Within an independent-particle absorption spectrum (r²SCAN, shifted to HSE06's gap), HfAsO$_{4}$Cl (P4/nmm, tetragonal) (gap: HSE06, wavelength: 589, thickness: 500) is found to have a theoretical absorption onset relative to the band gap of 0.75 eV, a polarization-dependent absorption edge shift of 0.01 eV, a linear absorption coefficient at a wavelength of 589 nm of 0.00 per μm, a maximum theoretical power conversion efficiency (PCE) of a solar absorber layer 500 nm thick of 0.0 %, a 589 nm refractive index of 1.80 and a 589 nm birefringence of 0.043.